Computed values

* Hg1 Sc2 Se1 Te3 [P1]: revM06 calculated minimum vertical band gap 3.725 eV
* HfTiMoNi [P4mm]: HSE06 hybrid DFT calculated VBM–CBM gap 0.00 eV
* Cs2Ba2AsSb [P4mm]: PBEsol+D3 calculated minimum vertical band gap 0.803 eV
* SnF3 [Fm-3m]: r2SCAN meta-GGA formation energy from the elements -2.57 eV atom⁻¹
* AuGaS2 [P42/m]: DFT (PBEsol) stiffness matrix element C13 6.48 GPa, stiffness matrix element C33 61.28 GPa, stiffness matrix element C44 4.72 GPa, νH 0.228, polycrystalline longitudinal sound velocity 1.805 km s⁻¹, transverse sound velocity vt of the polycrystalline aggregate 1.072 km s⁻¹
* B1 La1 N1 Ti1 [P4/nmm]: r2SCAN meta-GGA ρ 5.714 g/cm³, average nearest-neighbor distance 1.988 Å, lattice parameter a 3.770 Å, c-axis lattice parameter 8.652 Å, average distance from the Ti site to its 4 nearest neighbors 2.529 Å
* Na3Ag2AuF6 [C2/m], -0.8% biaxial strain in the (001) plane: DFT (PBEsol) static dielectric constant κ 5.8
* CaVO3 [R-3c]: PBEsol+DMFT calculated VBM–CBM gap 0.00 eV
* CaCoMnGe2 [I-4m2], +1.5% biaxial strain in the (001) plane: DFT (PBEsol) lattice parameter a 3.985 Å, c-axis lattice parameter 10.35 Å, ρ 6.045 g/cm³, average nearest-neighbor distance 2.515 Å, shortest Co–X distance (X in the first shell) 2.366 Å, longest Co bond length in the first coordination shell 2.366 Å
* Al2 K1 Rb1 S4 [Pm]: PET-OMAD-S (machine-learned potential) average volume per atom 29.8 Å3/atom
* Cd1 Ga1 Zr4 [I422], -2% strain applied along the [110] axis: r2SCAN meta-GGA lattice parameter a 6.861 Å, c-axis lattice parameter 5.436 Å, ρ 7.100 g/cm³, average nearest-neighbor distance 2.846 Å, shortest Ga–X distance (X in the first shell) 2.718 Å, longest Ga bond length in the first coordination shell 2.957 Å
* Co3 Rh2 [I4/mmm]: PET-OMat-S (machine-learned potential) average volume per atom 12.3 Å3/atom
* Ba1 F6 Ir1 [R-3m], +1.5% biaxial strain in (11-20), no Poisson relaxation: DFT (PBEsol) D(E) averaged from about 0.2 eV below to about 0.2 eV above EF 0.942 states/eV per atom, spin polarisation near the Fermi level -98.11 %, max. atomic spin moment ms 0.552 μ_B, energy difference ΔE with respect to the unstrained lattice 2.553 meV per atom, average in-plane normal stress (+ tensile, − compressive) 1.715 GPa
* Cd2Hg2SSeTe2 [Cmm2]: DFT (PBEsol) transverse sound velocity vt of the polycrystalline aggregate 1.413 km s⁻¹, Debye temperature from elastic wave velocities 152.0 K
* Br1 I2 Rb3 [P-3m1], lattice fixed to that of K3BrI2: HSE06 hybrid DFT calculated VBM–CBM gap 5.05 eV
* Ba2 Bi2 O5 [P2_1/c]: r2SCAN meta-GGA (remark: without LO-TO splitting) highest-frequency Γ mode without LO–TO splitting 596 1/cm